First-principles data

| Formula | Space group | Case | Theory | Remark | Result |
|---|---|---|---|---|---|
| clinopyroxene MgGeO3 | C2/c | Ni substituting for Mg (site 1 of 2), 1 in 8 | DFT (r2SCAN) | - | substitution energy 3.90 eV |
| Cd₄Hg₂SeTe₅ | No. 156 | As-on-Te substitution (site 5 of 5), 1 in 15 | DFT (r2SCAN) | - | substitution energy 1.12 eV |
| Ba₂CaAg₂S₄ | No. 12 | - | hybrid DFT (HSE06) | - | calculated lowest direct bandgap 2.462 eV |
| Cu₃AsS₂Se₂ | No. 42 | Sn-on-As substitution, 1 in 4 | hybrid DFT (HSE06) | doubtful: it includes the strain energy of another functional's geometry | substitution energy -0.79 eV |
| Cs₂AuCdO | No. 11 | (010) surface, 4.9 Å film | DFT (r2SCAN) | - | E_vac − E_CBM 1.53 eV |
| Cs₂Tl₃Br₅ | No. 12 | neutral Tl monovacancy (6-fold site), 30-atom cell, from the pure elements | PET-MAD-S 1.6 (machine-learned potential) | - | E_f 1.68 eV |
| RbNa2AuO2 | Pnnm | Ca substituting for Na, 1 in 16 | hybrid DFT (HSE06) | - | calculated maximum gap around the Fermi energy 2.850 eV; largest local magnetic moment (spin contribution) 0.036 μ_B |
| Mg₂Zn₂Se₃Te | No. 8 | (010) surface, 4.2 Å film | r2SCAN+D3(BJ) | - | specific surface energy 0.47 J m-2 |
| KCuCl2 | - | (11-20) film, about 10 Å thick (on the ordered crystal's own axes), with Na for the outermost K | DFT (LDA) | - | valence band maximum below the vacuum level 5.94 eV |
| ScHf₂Zr₃N₆ | No. 12 | (010) surface, 14.4 Å film | hybrid DFT (HSE06) | doubtful: it includes the strain energy of another functional's geometry | specific surface energy 3.06 J m-2 |
| ordered InSe₀.₇₅S₀.₂₅ | No. 160 | Pb-on-In substitution (site 1 of 4), 1 in 16 | DFT (LDA) | doubtful: the moment doesn't fit the electron count, so bands are partly filled on this k-mesh | net spin magnetization integrated over the cell 0.630 μ_B; largest local magnetic moment (spin contribution) 0.198 μ_B |
| Hf₂CSi | No. 194 | Ge-on-Si substitution, 1 in 8 | BEEF-vdW | - | electronic density of states near the Fermi level (within about 0.4 eV) 0.356 states/eV per atom |
| Ti₆FeCo | No. 12 | - | DFT (r2SCAN) | - | average distance from Co to its 8 nearest neighbors 2.597 Å |
| La₄Sc | No. 139 | (110) surface, 10.2 Å film | hybrid DFT (HSE06) | - | electronic density of states near the Fermi level (within about 0.2 eV) 1.209 states/eV per atom |
| Ge3Si3N8 | Cc | neutral N vacancy (site 6 of 8), 28-atom cell | DFT (r2SCAN) | - | net spin magnetization integrated over the cell 1 μ_B; largest local magnetic moment (spin contribution) 0.079 μ_B |
| GaAl4P2As3 | I-4m2 | (100) surface, 7.9 Å film | DFT (LDA) | - | E_vac − E_CBM 4.47 eV |